Formula & Symmetry & Theory & Remark & Energy of mixing from SiPBr and GePBr in the Ima2 structure [meV/atom] \\
\hline
SiGe3P4Br4 & C2 & PET-MAD-S 1.6 (machine-learned potential) & doubtful: it includes the strain energy of another functional's geometry & -22.20 \\
ordered Si$_{0.5}$Ge$_{0.5}$PBr & C2 & PET-MAD-S 1.6 (machine-learned potential) & doubtful: it includes the strain energy of another functional's geometry & -42.53 \\